Computed values

zinc-blende aluminum phosphide in No. 216 by r2SCANh => theoretical band gap 2.4 eV; vs experiment: band gap = 2.45 eV (300 K, indirect)
tetragonal VTaN in No. 129 by GGA-PBEsol => resistivity times mean free path, ρλ (in the basal plane) 8.757 10⁻¹⁶ Ω m², resistivity times mean free path, ρλ (along c) 25.56 10⁻¹⁶ Ω m², Poisson's ratio (Hill average) 0.267, longitudinal speed of sound in a polycrystal 6.606 km/s, transverse speed of sound in a polycrystal 3.726 km/s, elastic Debye temperature 549.0 K
rock-salt BaS in Fm-3m by DFT-LDA => theoretical band gap 1.9 eV; vs experiment: band gap = 3.78 eV (rock salt, indirect)
calcite-type AlBO3 in R-3c by GLLB-SC => mean electron effective mass 1.18 m_e